Computed values

[r2SCAN] Ba2AgScO4 (110) surface [P4/mmm, tetragonal]: surface energy = 0.84 J/m2
[r2SCAN] Na5LiB6O12 (11-1) surface [C2, monoclinic]: surface energy = 0.41 J/m2
[r2SCAN] Ti3Pt3GaGeSi (10-1) surface [Cm, monoclinic]: surface energy = 1.86 J/m2
[r2SCAN+rVV10] magnesium polonide (01-15) surface [R-3m, rhombohedral] (remark: perhaps lowered by a distortion): surface energy = 0.62 J/m2
[r2SCAN+D4] Th2Te5 (100) surface [C2/m, monoclinic]: surface energy = 0.13 J/m2
[r2SCAN+rVV10] ordered Na0.5Li0.5Ca2SbO (114) surface [I4/mmm, tetragonal]: surface energy = 1.11 J/m2
[r2SCAN] ScPtBe [Cmcm], (001) surface: surface energy = 1.67 J/m2
[r2SCAN] Ti3W4C7 (10-11) surface [R-3m, rhombohedral]: surface energy = 3.29 J/m2
[r2SCAN] Pd3CuZn5 (021) surface [C2/m, monoclinic]: surface energy = 1.36 J/m2
[PBEsol] Sc2Ti2ReIn [P4/mmm], (111) surface: surface energy = 1.67 J/m2
[r2SCAN] disilicon carbide (112) surface [P4_32_12, tetragonal] (remark: may be polar): surface energy = 1.67 J/m2
[r2SCAN] LaNiSn2 (001) surface [Cmcm, orthorhombic], spin polarisation off: surface energy = 0.92 J/m2